Simulation summary

At the PBE level, the neutral Te vacancy (VTe) (next to 1 Sb and 2 Sc) in a sheet of Bi2ScSbSe2Te4 (relative to the pure elements, supercell of 20 atoms) shows a formation energy of 2.06 eV.